monoclinic C9H6BrClO in P21/c, No. 14
functional: r2SCAN+rVV10
enthalpy of formation: -0.12 eV/atom